Calculated properties

Q: What does DFT-r2SCAN give for PbMnO3 in Pnnm?
A: The formation energy is -1.7 eV per atom.

Q: What does DFT-PBE give for hexagonal CsNiCl₃ in P6₃/mmc?
A: The formation energy is -1.3 eV per atom.

Q: What does DFT-r2SCAN give for orthorhombic Cs₂SiAs₂ in Ibam?
A: The formation energy is -0.6 eV per atom.

Q: What does DFT-r2SCAN give for TaRhSn in P-62c?
A: The formation energy is -0.3 eV per atom.

Q: What does r2SCAN+rVV10 give for monoclinic MnBr₂ in Cm?
A: The formation energy is -1.2 eV per atom.
When MnBr2 (P-3m1) is measured, the formation enthalpy is -371.1 kJ/mol (298 K).

Task: estimate the r2SCAN+rVV10 result for rhombohedral PbGe₇Te₈ in R3m.
Answer: formation energy -0.1 eV per atom

Task: estimate the DFT-PBE result for orthorhombic Dy₂WOsB₄ in Pmn2₁.
Answer: formation energy -0.5 eV per atom

Q: What does r2SCAN+rVV10 give for triclinic LiHSO₄ in P1?
A: The formation energy is -1.6 eV per atom.
In experiments on LiHSO4 (P21/c), the formation enthalpy is -1143 kJ/mol.

Task: estimate the DFT-PBE result for orthorhombic Ag₂MgF₄ in Pbam.
Answer: formation energy -2.0 eV per atom

Q: What does DFT-r2SCAN give for Ni2O3 in R-3c?
A: The formation energy is -1.1 eV per atom.
In experiments on Ni2O3 (phase not stated), the formation enthalpy is -489.5 kJ/mol.

Q: What does DFT-r2SCAN give for hexagonal Eu₃Pt₃SiP₂ in P-6m2?
A: The formation energy is -1.2 eV per atom.

Q: What does DFT-r2SCAN give for orthorhombic Rh₂TaSbO₈ in Imm2?
A: The formation energy is -1.7 eV per atom.